DFT results

Q: What does r2SCAN+U give for the (11-20) surface plane of Sr3MnSi2O8 (P-3m1) (outermost layer 2 O, subsurface Sr3MnSi2O4)?
A: The outward displacement of the outermost O atoms relative to the slab centre is -0.08 Å.

Task: estimate the DFT (r2SCAN) result for the (110) surface plane of Sr2CuF6 (Cmce) (outermost layer half a layer of F, subsurface Sr).
Answer: outward displacement of the outermost F atoms relative to the slab centre -0.15 Å

Q: What does DFT (r2SCAN) give for the (001) surface plane of LaAg2Si2 (I4/mmm) (outermost layer half a layer of Ag, subsurface Si)?
A: The outward displacement of the outermost Ag atoms relative to the slab centre is -0.38 Å.

Task: estimate the DFT (r2SCAN) result for the (10-11) surface of Co2AuGe4 (R-3m) (ending in Ge over Ge and Co).
Answer: outward displacement of the outermost Ge atoms relative to the slab centre -0.33 Å

Task: estimate the r2SCAN+rVV10 result for the (010) surface of C12H16CuN4O4 (P21/c) (ending in half a plane of H over H, H, H, O, CO, C, C2H3, C, N, CuC2H2N2, N, C, C2H3, C, CO, O, H, H, H, 2 H and H).
Answer: outward displacement of the outermost H atoms relative to the slab centre 0.01 Å

Q: What does r2SCAN+U give for the (010) surface plane of BaVAs2O8 (P2_1/c) (outermost layer O, subsurface O, As and O)?
A: The outward displacement of the outermost O atoms relative to the slab centre is 0.13 Å.

Task: estimate the DFT (r2SCAN) result for the (10-12) surface of UCo4B (P6/mmm) (ending in Co over CoB).
Answer: outward displacement of the outermost Co atoms relative to the slab centre -0.10 Å

Task: estimate the r2SCAN+U result for the (01-12) surface plane of NiSnF6 (R-3) (outermost layer half a layer of F, subsurface 2 F and NiSn).
Answer: outward displacement of the outermost F atoms relative to the slab centre 0.00 Å

Task: estimate the DFT (r2SCAN) result for the (010) surface of BaZn(CN2)2 (Pbca) (ending in N over Ba).
Answer: outward displacement of the outermost N atoms relative to the slab centre 0.00 Å

Task: estimate the DFT (r2SCAN) result for the (010) surface plane of Sr13Al6Si8O (C2/m) (outermost layer Sr13Al6Si8O, subsurface Sr13Al6Si8O).
Answer: outward displacement of the outermost Si atoms relative to the slab centre -0.28 Å, outward displacement of the outermost Al atoms relative to the slab centre 0.20 Å and outward displacement of the outermost O atoms relative to the slab centre 0.02 Å

Q: What does DFT (r2SCAN) give for the (001) surface of Li3Sr2NbN4 (Pnnm) (ending in Li2SrN2 over Li2Sr2Nb2N4)?
A: The outward displacement of the outermost N atoms relative to the slab centre is -0.40 Å, the outward displacement of the outermost Sr atoms relative to the slab centre is 0.28 Å and the outward displacement of the outermost Li atoms relative to the slab centre is -0.27 Å.

Q: What does DFT (r2SCAN) give for the (100) surface plane of GaIrO4 (I4_1md) (outermost layer O, subsurface GaIrO2)?
A: The outward displacement of the outermost O atoms relative to the slab centre is 0.04 Å.

Task: estimate the r2SCAN+rVV10 result for the (10-1) surface plane of C18H20Cu2I2N2O4S2 (P-1) (outermost layer OH (out of O2H), subsurface O (out of O2H) and H).
Answer: outward displacement of the outermost O atoms relative to the slab centre 0.16 Å and outward displacement of the outermost H atoms relative to the slab centre 0.21 Å

Task: estimate the DFT (r2SCAN) result for the (110) surface plane of Sr3MoN4 (C2/c) (outermost layer half a layer of N, subsurface N).
Answer: outward displacement of the outermost N atoms relative to the slab centre -0.59 Å

Task: estimate the DFT (r2SCAN) result for the (001) surface plane of LiHSeO3 (P2_12_12_1) (outermost layer O, subsurface H).
Answer: outward displacement of the outermost O atoms relative to the slab centre -0.10 Å

Task: estimate the DFT (r2SCAN) result for the (110) surface plane of CaYAgZn (P4mm) (outermost layer CaYAgZn, subsurface CaYAgZn).
Answer: outward displacement of the outermost Ca atoms relative to the slab centre 0.12 Å, outward displacement of the outermost Y atoms relative to the slab centre -0.03 Å, outward displacement of the outermost Ag atoms relative to the slab centre -0.24 Å and outward displacement of the outermost Zn atoms relative to the slab centre -0.14 Å

Q: What does DFT (r2SCAN) give for the (100) surface of CdZn7Se8 (F-43m) (ending in half a plane of Zn over 4 Se)?
A: The outward displacement of the outermost Zn atoms relative to the slab centre is -1.21 Å.

Task: estimate the DFT (r2SCAN) result for the (010) surface of Ba4YPt3O12 (C2/m) (ending in 2 O over 2 O and Ba4YPt3O4).
Answer: outward displacement of the outermost O atoms relative to the slab centre -0.21 Å

Q: What does DFT (r2SCAN) give for the (11-1) surface plane of BaCaCuO3 (C2/m) (outermost layer Ba, subsurface O)?
A: The outward displacement of the outermost Ba atoms relative to the slab centre is 0.04 Å.

Task: estimate the r2SCAN+rVV10 result for the (010) surface plane of Ba2AlS4 (P-1) (outermost layer Ba, subsurface Ba and 3 S).
Answer: outward displacement of the outermost Ba atoms relative to the slab centre -0.44 Å

Q: What does DFT (r2SCAN) give for the (001) surface plane of Rb2Pb4O7 (P-1) (outermost layer 2 O, subsurface Pb2O)?
A: The outward displacement of the outermost O atoms relative to the slab centre is 0.04 Å.

Q: What does DFT (r2SCAN) give for the (100) surface plane of Sc4TeS2 (Cmcm) (outermost layer Sc4TeS2, subsurface Sc4TeS2)?
A: The outward displacement of the outermost Te atoms relative to the slab centre is 0.20 Å and the outward displacement of the outermost S atoms relative to the slab centre is 0.04 Å.

Q: What does DFT (r2SCAN) give for the (110) surface plane of AlTa7N8 (Fm-3m) (outermost layer half a layer of Ta, subsurface 2 N)?
A: The outward displacement of the outermost Ta atoms relative to the slab centre is -0.24 Å.

Task: estimate the r2SCAN+rVV10 result for the (100) surface of PdSiSe3 (C2/m) (ending in Se over Se and Pd).
Answer: outward displacement of the outermost Se atoms relative to the slab centre 0.00 Å